Simulation summary

DFT-PBEsol predicts that GaIn2S3 (P-3m1) has a volumetric mass density of 5.329 g cm⁻³, a mean distance to the closest neighbouring atom of 2.709 Å, an a-axis length of 3.878 Å, a c-axis lattice parameter of 9.466 Å and a ⟨d⟩ from the S site to its 6 NNs of 2.739 Å.